Simulation summary

Crystal; Space group; Case; Theory; Remark; Change of the net moment by a vacancy [μB]
NiPdSi2; P21/m; neutral Ni vacancy; r2SCAN; -; 0.00
Nd8Al3N6; #164; neutral Al monovacancy (VAl); r2SCAN; 4f moments left out; 0.00
Cs5AgP2; #194; neutral Ag monovacancy (VAg); r2SCAN; -; 0.93
Ta5NbIr4Pt2Al4Sb2; #5; neutral Pt monovacancy (VPt); r2SCAN; -; 0.00
BaYbS2; R-3m; neutral S vacancy; r2SCAN+rVV10; -; 1.79
CsLu2CuTeSe3; Cmc21; neutral Te vacancy; r2SCAN+rVV10; -; 0.00
Cs2Cu4ScReTe4Se4; #5; neutral Cu monovacancy (VCu); r2SCAN; -; 1
Zr36SiO36; #8; neutral O monovacancy (VO); PBEsol; -; 0.00
Nb4AlC2; #63; neutral Al monovacancy (VAl); r2SCAN; -; 0.00
Lu2Co(SeO4)2(TeO3)2; #2; neutral O monovacancy (VO); r2SCAN+U; -; 0.00
Ba8Co5Ge7O28; #1; neutral O monovacancy (VO); r2SCAN+U; -; 0.00
NaSr3SiS3; #2; neutral S monovacancy (VS); r2SCAN; -; 0.00